DFT results

A (010)-oriented surface of orthorhombic Cd3 Se1 Te4 Zn2 [Imm2, no. 44] (4.4 Å thin film) was studied in hybrid DFT (HSE06), where its surface energy equals 0.21 J/m².
Within DFT (PBEsol), tetragonal C1 La5 Se4 [I4, no. 79] is found to have a density of states within about 0.4 eV of the Fermi level of 0.465 states/eV per atom.
Within HSE06+D3, a sheet of Sn3S3Se2Te [Cm] (1 layer) is found to have a calculated smallest direct gap of 0.772 eV.
Within r2SCAN+SOC, tetragonal Cu1 Ni1 [I4_1/amd, no. 141] is found to have a density of states within about 0.2 eV of the Fermi level of 1.260 states/eV per atom.
A neutral tin self-interstitial (Sn(i)) in triclinic Ge4 Sn3 [P-1, no. 2] (28-atom host supercell) was studied in DFT (r2SCAN), where its density of states within about 0.4 eV of the Fermi level equals 0.117 states/eV per atom.
Within DFT (r2SCAN), a scandium dopant on a calcium site (ScCa) in monoclinic Ca2 O8 Ti3 [C2/m, no. 12] (1 out of 8) is found to have a lattice constant a of 11.02 Å, a lattice constant b of 6.056 Å, a lattice constant c of 5.044 Å, a mean distance from the doped site to its 6 nearest neighbours of 2.182 Å and a change in volume per atom of -1.363 %.
Within DFT (PBEsol), tetragonal Au4 Bi1 Pd5 [P4/mmm, no. 123] is found to have a lowest optical phonon at the zone centre (negative if imaginary) of 45.99 cm⁻¹.
A neutral selenium self-interstitial (Se(i)) in monoclinic S4 Se2 Sn2 Ta1 [C2/m, no. 12] (27-site supercell, all Δμ = 0 relative to the elemental phases) was studied in MACE-MPA-0 (machine-learned potential) (remark: doubtful: it includes the strain energy of another functional's geometry), where its defect formation energy equals 1.88 eV.
The neutral silver vacancy (VAg) (6-fold site) in triclinic Ag3 Br6 Cs1 [P1, no. 1] (30-atom host supercell) was studied in DFT (PBEsol) (remark: doubtful: the moment doesn't fit the electron count, so bands are partly filled on this k-mesh), where its net spin moment of the cell equals 0.535 μB and its largest spin moment on one atom equals 0.089 μB.
hexagonal Au5 Lu3 [P-62m, no. 189] was studied in OFR2, where its energy of formation equals -0.81 eV per atom.
orthorhombic Cu4 Hf10 Mo1 W1 [Cmmm, no. 65] was studied in DFT (r2SCAN) (remark: doubtful: it includes the strain energy of another functional's geometry), where its energy of mixing from Hf5MoCu2 and Hf5WCu2 in the I4/mmm structure equals 6.131 meV/atom.
triclinic Ga2 In3 N6 Sc1 [P1, no. 1] was studied in SOGGA11 (remark: doubtful: it includes the strain energy of another functional's geometry), where its energy of mixing from GaIn2N3 and GaSc2N3 in the Imm2 structure equals -3.206 meV/atom.